Task: estimate the r2SCAN+rVV10 result for a-InGaZnO4 with surface OH (rearranged structure) after OH → Br exchange at 6.9 sites/nm² (1.16 nm² slab cell) (remark: a rebuilt layer, which a real surface needn't reach; one patch of a glass that a learned potential made).
Answer: mean Bader charge before the modification (surface Zn bonded to 1 Br of the added atoms) 1.35 e, mean Bader charge after the modification (surface Zn bonded to 1 Br of the added atoms) 1.26 e, mean length of the intact back bonds to O before the modification (surface Zn bonded to 1 Br of the added atoms) 2.036 Å and mean length of the intact back bonds to O after the modification (surface Zn bonded to 1 Br of the added atoms) 1.952 Å

Q: What does r2SCAN+rVV10 give for initially bare Si0.5Ge0.5(100), with buckled dimers (p(2×2)), after adsorbing 6.5 HF per nm² (1.23 nm² cell) (remark: a rebuilt layer, which a real surface needn't reach; one random arrangement of the alloy)?
A: The mean Bader charge before the modification (lifted surface Si bonded to 3 F of the added atoms) is -0.15 e, the mean Bader charge after the modification (lifted surface Si bonded to 3 F of the added atoms) is 2.13 e, the mean length of the intact back bonds to Si before the modification (lifted surface Si bonded to 3 F of the added atoms) is 2.322 Å and the mean length of the intact back bonds to Si after the modification (lifted surface Si bonded to 3 F of the added atoms) is 2.315 Å.

Q: What does r2SCAN+rVV10 give for the surface formed by adsorbing HBr on bare rutile TiO2(110) at an areal density of 5.2 nm⁻² (1.15 nm² slab cell) (remark: sensitive to the slab's thickness)?
A: The mean Bader charge before the modification (surface Ti bonded to 1 Br of the added atoms) is 2.33 e, the mean Bader charge after the modification (surface Ti bonded to 1 Br of the added atoms) is 2.29 e, the mean length of the intact back bonds to O before the modification (surface Ti bonded to 1 Br of the added atoms) is 1.911 Å and the mean length of the intact back bonds to O after the modification (surface Ti bonded to 1 Br of the added atoms) is 1.946 Å.

Q: What does r2SCAN+rVV10 give for S-substituted amorphous HfO2 (7.5 O/nm² replaced, initially bare surface) (1.20 nm² slab cell) (remark: a rebuilt layer, which a real surface needn't reach; one patch of a glass that a learned potential made; the slab may be too thin)?
A: The mean Bader charge before the modification (lifted surface Hf bonded to 3 S of the added atoms) is 2.67 e, the mean Bader charge after the modification (lifted surface Hf bonded to 3 S of the added atoms) is 2.24 e, the mean length of the intact back bonds to O before the modification (lifted surface Hf bonded to 3 S of the added atoms) is 2.050 Å and the mean length of the intact back bonds to O after the modification (lifted surface Hf bonded to 3 S of the added atoms) is 1.955 Å.

Task: estimate the r2SCAN+rVV10 result for a rearranged form of amorphous Al2O3 with OH, after replacing 3.6 OH per nm² by F (1.11 nm² cell) (remark: a rebuilt layer, which a real surface needn't reach; one patch of a glass that a learned potential made).
Answer: mean Bader charge before the modification (surface Al bonded to 2 F of the added atoms) 2.58 e, mean Bader charge after the modification (surface Al bonded to 2 F of the added atoms) 2.61 e, mean length of the intact back bonds to O before the modification (surface Al bonded to 2 F of the added atoms) 1.777 Å and mean length of the intact back bonds to O after the modification (surface Al bonded to 2 F of the added atoms) 1.805 Å

Q: What does r2SCAN+rVV10 give for initially bare α-quartz SiO2(0001), closed by siloxane bridges, after adsorbing 7.0 HBr per nm² (1.44 nm² cell) (remark: a rebuilt layer, which a real surface needn't reach)?
A: The mean Bader charge before the modification (surface O bonded to 1 H of the added atoms) is -1.67 e, the mean Bader charge after the modification (surface O bonded to 1 H of the added atoms) is -1.47 e, the mean length of the intact back bonds to Si before the modification (surface O bonded to 1 H of the added atoms) is 1.610 Å and the mean length of the intact back bonds to Si after the modification (surface O bonded to 1 H of the added atoms) is 1.606 Å.

Q: What does r2SCAN+rVV10 give for the F/NH-terminated β-Si3N4(0001) surface (6.0 F and 6.0 NH per nm²) after replacement of 2.7 N atoms per nm² with 3 F each (1.50 nm² slab cell) (remark: a rebuilt layer, which a real surface needn't reach; this coverage is unstable against its neighbours, or a lower structure was missed)?
A: The mean Bader charge before the modification (surface Si bonded to 1 F of the added atoms) is 3.23 e, the mean Bader charge after the modification (surface Si bonded to 1 F of the added atoms) is 3.27 e, the mean length of the intact back bonds to N before the modification (surface Si bonded to 1 F of the added atoms) is 1.731 Å and the mean length of the intact back bonds to N after the modification (surface Si bonded to 1 F of the added atoms) is 1.739 Å.

Q: What does r2SCAN+rVV10 give for F/Ir(111) with 7.9 F atoms nm⁻² adsorbed on the originally clean surface (0.76 nm² slab cell)?
A: The mean Bader charge before the modification (surface Ir bonded to 1 F of the added atoms) is -0.07 e, the mean Bader charge after the modification (surface Ir bonded to 1 F of the added atoms) is 0.40 e, the mean length of the intact back bonds to Ir before the modification (surface Ir bonded to 1 F of the added atoms) is 2.699 Å and the mean length of the intact back bonds to Ir after the modification (surface Ir bonded to 1 F of the added atoms) is 2.708 Å.

Task: estimate the r2SCAN+rVV10 result for F/Al(100) with 12.6 F atoms nm⁻² adsorbed on the originally clean surface (1.27 nm² slab cell) (remark: a rebuilt layer, which a real surface needn't reach).
Answer: mean Bader charge before the modification (surface Al bonded to 1 F of the added atoms) 0.00 e, mean Bader charge after the modification (surface Al bonded to 1 F of the added atoms) 0.45 e, mean length of the intact back bonds to Al before the modification (surface Al bonded to 1 F of the added atoms) 2.842 Å and mean length of the intact back bonds to Al after the modification (surface Al bonded to 1 F of the added atoms) 2.888 Å

Q: What does r2SCAN+rVV10 give for the clean AlN(10-10) surface after uptake of 13.0 H atoms/nm² (0.93 nm² slab cell)?
A: The mean Bader charge before the modification (surface N bonded to 1 H of the added atoms) is -2.42 e, the mean Bader charge after the modification (surface N bonded to 1 H of the added atoms) is -2.08 e, the mean length of the intact back bonds to Al before the modification (surface N bonded to 1 H of the added atoms) is 1.804 Å and the mean length of the intact back bonds to Al after the modification (surface N bonded to 1 H of the added atoms) is 1.892 Å.